First-principles data

Nb6InSb (Pm-3), (211) surface
functional: r2SCAN
specific surface energy: 1.95 J m⁻²

chalcopyrite ZnGeP2 (I-42d), (211) surface
functional: r2SCAN+rVV10
specific surface energy: 1.12 J m⁻²

DySiO (R3̄m, #166), (0001) facet
functional: r2SCAN+rVV10
specific surface energy: 1.22 J m⁻²

BaAu₃Cd₂ (Cmcm, #63), (311) facet
functional: r2SCAN
specific surface energy: 0.65 J m⁻²

Sc₄SiN₃ (P6₃/mmc, #194), (202̄1) facet
functional: r2SCAN
specific surface energy: 1.85 J m⁻²

Sc₅SbTe₄ (I4/m, #87), (001) facet
functional: r2SCAN+rVV10
specific surface energy: 0.60 J m⁻²

YCo9Si2 (I41/amd), (100) surface
functional: r2SCAN
specific surface energy: 2.06 J m⁻²

WCl4 (C2/m), (001) surface
functional: r2SCAN+rVV10
specific surface energy: 0.13 J m⁻²

Tb2NiSi2 (C2/m), (20-1) surface, no spin
functional: r2SCAN
specific surface energy: 0.97 J m⁻²

rhombohedral Y₂Co₁₇, (101̄1) facet
functional: r2SCAN
specific surface energy: 2.03 J m⁻²

In₂Ga (I4/mcm, #140), (211) facet
functional: r2SCAN+rVV10
remark: perhaps lowered by a distortion
specific surface energy: 0.56 J m⁻²

InGeTe₃ (P3̄1m, #162), (101̄3) facet
functional: r2SCAN+rVV10
specific surface energy: 0.24 J m⁻²

CdAl4As4Se (R3m), (11-20) surface
functional: r2SCAN
specific surface energy: 0.71 J m⁻²

Nb4MoMn (P4/mmm), (102) surface, no spin
functional: r2SCAN
specific surface energy: 2.68 J m⁻²

PrPd4Sb2 (P42/mnm), (211) surface
functional: r2SCAN
specific surface energy: 1.03 J m⁻²

beta-Mn-type W₃Al₂C, (110) facet
functional: r2SCAN
specific surface energy: 2.17 J m⁻²

Bi₅Fe₂O₁₂ (C2/m, #12), (111̄) facet
functional: r2SCAN
specific surface energy: 0.29 J m⁻²

WReCoB2 (Imm2), (112) surface, no spin
functional: r2SCAN
specific surface energy: 2.88 J m⁻²

MgNi₄Al₈ (I4/mmm, #139), (101) facet, spin-restricted
functional: r2SCAN
specific surface energy: 1.60 J m⁻²

ScNb₂B₆ (P6/mmm, #191), (101̄1) facet
functional: r2SCAN
specific surface energy: 2.99 J m⁻²

Zn₂TeS (Cm, #8), (301̄) facet
functional: r2SCAN
specific surface energy: 0.40 J m⁻²

Rb2TeF7 (C2/c), (31-2) surface
functional: r2SCAN
specific surface energy: 0.11 J m⁻²

Fe2Be (I4/mcm), (001) surface
functional: r2SCAN
specific surface energy: 2.82 J m⁻²

GeO₂ (Fdd2, #43), (101) facet
functional: r2SCAN
specific surface energy: 0.17 J m⁻²